First-principles data

| Compound | Space group | Case | Theory | Remark | Result |
|---|---|---|---|---|---|
| K$_{2}$ZnO$_{2}$ (potassium zinc oxide) | Ibam | neutral krypton interstitial defect, 30-atom supercell | PBEsol0 | - | computed widest gap near the Fermi level 4.423 eV; computed gap between filled and empty levels 4.423 eV |
| intermetallic RuRhCoAl(11$\bar{2}$0) surface | P3m1 | d$_{slab}$ = 8.2 Å | HISS | - | magnetic moment 1.1 μB per atom |
| In4Ga3AlSb8 | Pm | neutral Sb vacancy (site 2 of 8), 32-atom cell, from the pure elements | rSCAN | doubtful: it includes the strain energy of another functional's geometry | formation energy 2.5 eV |
| Ba$_{3}$FeSb$_{2}$O$_{6}$(10$\bar{1}$0) surface | P$\bar{3}$m1 | d$_{slab}$ = 15.0 Å | vdW-DF | not the ground state; doubtful: it includes the strain energy of another functional's geometry | surface energy 0.4 J/m² |
| TiNb4 | C2/m | (100) surface, 20.2 Å film | SG4 | - | work function 3.6 eV |
| GeBiSbTe₄ | C2/m | two-dimensional (2D) nanosheet, 1 monolayer | r²SCAN+rVV10 | doubtful: two programs disagree under rev-vdW-DF2 | cleavage energy 0.3 J/m² |
| NaGdCoWO$_{6}$ | P2$_{1}$ | copper at the cobalt position, substitution level 1/4 | HISS | - | net spin moment of the cell 38 μB; largest spin moment on one atom 6.934 μB |
| Hf$_{2}$TaSe$_{4}$Te$_{2}$ | C2/m | atomically thin sheet, number of layers: 1 | SCAN+rVV10 | doubtful: it includes the strain energy of another functional's geometry | formation energy -0.9 eV per atom |
| intermetallic CoPd$_{3}$ | P6$_{3}$/mmc | - | PBEsol | - | density 11.43 g/cm³; mean distance to the nearest neighbour 2.650 Å; lattice constant a 5.382 Å; lattice constant c 4.382 Å; mean distance from Co to its 12 nearest neighbours 2.681 Å; mean distance from Pd to its 12 nearest neighbours 2.691 Å |
| TiVO$_{4}$ (titanium vanadium oxide) | P2$_{1}$/m | - | SevenNet-l3i5 (machine-learned potential) | - | bulk modulus 78 GPa |
| intermetallic Rh$_{2}$InSn | - | (100)-oriented slab, ~9 Å thick ({110} of the parent cubic lattice), outermost In replaced by Fe | PBEsol | - | work function 4.7 eV |
| Pt$_{3}$PdSe$_{8}$ (platinum palladium selenide) | R$\bar{3}$m | atomically thin sheet, number of layers: 1 | rev-vdW-DF2 | - | cleavage energy 0.3 J/m² |
| CdZn$_{2}$Se$_{3}$ (cadmium zinc selenide) | - | neutral zinc antisite on the cadmium site in a sheet, supercell size: 36 atoms, reference: pure elements | r²SCAN+SOC | doubtful: it includes the strain energy of another functional's geometry | formation energy -0.3 eV |
| WAl5 | P6322 | La substituting for W, 1 in 8 | rev-vdW-DF2 | - | density of states within about 0.4 eV of the Fermi level 0.302 states/eV per atom |
| Cu6SnO8 | Fm-3m | neutral Cu interstitial, 30-atom cell, from the pure elements | PBEsol | - | formation energy 2.0 eV |
| hafnium germanate (HfGeO$_{4}$) | P$\bar{4}$2$_{1}$m | (100) slab, d$_{slab}$ = 6.9 Å | LDA | doubtful: it includes the strain energy of another functional's geometry | surface energy 1.5 J/m² |
| intermetallic MnPd$_{2}$Pt$_{2}$Zn$_{3}$ | Pmmm | - | PBEsol | - | density of states within about 0.4 eV of the Fermi level 0.278 states/eV per atom; spin polarisation near the Fermi level -11.59 %; shear modulus (Hill average) 70.92 GPa; Young's modulus (Hill average) 188.3 GPa; highest zone-centre vibration of the computed cell 232.6 cm⁻¹; largest spin moment on one atom 3.914 μB |
| InSe$_{2}$ (indium selenide) | - | neutral selenium antisite on the indium site in a sheet, 24-atom supercell | LDA | doubtful | work function 5.7 eV |
| RuSn2 | I4/mcm | Be substituting for Sn, 1 in 16 | PBEsol | - | density of states within about 0.4 eV of the Fermi level 0.657 states/eV per atom |
| Hf$_{2}$CoGe$_{2}$ (hafnium cobalt germanide) | Cmmm | nickel at the cobalt position, substitution level 1/6 | r²SCAN | - | density of states within about 0.4 eV of the Fermi level 0.431 states/eV per atom |
| Ga$_{2}$Al$_{3}$As$_{3}$Sb$_{2}$ | I$\bar{4}$m2 | - | r²SCAN | - | electron effective mass 0.11 electron masses |
| Ag$_{2}$CrGaF$_{8}$ (silver chromium gallium fluoride) | Cmmm | (010) slab, d$_{slab}$ = 7.6 Å | r²SCAN+rVV10 | - | ionization energy 6.9 eV |
| TeSe$_{2}$ | C2/m | atomically thin sheet, 3-layer stack | MVS | - | ionization energy 5.2 eV |
| Y6NiGe2 | P-62m | - | PBEsol | - | bulk modulus 67 GPa |
| TiRh3 | Pm-3m | Sc substituting for Ti, 1 in 8 | AM05 | - | density of states within about 0.4 eV of the Fermi level 0.929 states/eV per atom |
| Rb$_{2}$AuCuTe$_{2}$ (rubidium gold copper telluride) | - | (100)-oriented slab, ca. 8 Å thick, in the ordered crystal's own setting, outermost Rb sites occupied by Cs | PBEsol | - | ionization energy 3.2 eV |
| Y6C2N | C2/m | (010) surface, 3.5 Å film | BEEF-vdW | - | density of states within about 0.2 eV of the Fermi level 1.027 states/eV per atom |
| Au$_{2}$SiTe$_{4}$ | - | (101)-oriented slab, ca. 10 Å thick, in the ordered crystal's own setting, outermost Te sites occupied by S | MVS | - | density of states within about 0.2 eV of the Fermi level 0.488 states/eV per atom |
| C14 TaV$_{2}$(10$\bar{1}$0) surface | - | d$_{slab}$ = 4.4 Å | MACE-MPA-0 (machine-learned potential) | - | surface energy 2.5 J/m² |
| intermetallic MgTaRh$_{2}$ | P4/mmm | - | MACE-MPA-0 (machine-learned potential) | - | lowest optical phonon at the zone centre (negative if imaginary) 76.01 cm⁻¹ |
| ZrVSi$_{2}$O$_{7}$ | C2 | neutral interstitial zirconium, 33-atom supercell | HSE06 | doubtful | computed widest gap near the Fermi level 1.348 eV; computed gap between filled and empty levels 1.348 eV; net spin moment of the cell 7 μB; largest spin moment on one atom 2.662 μB |
| intermetallic ZrIrPtZn(100) surface | I$\bar{4}$m2 | d$_{slab}$ = 4.1 Å | BLYP | - | computed band gap 0.0 eV |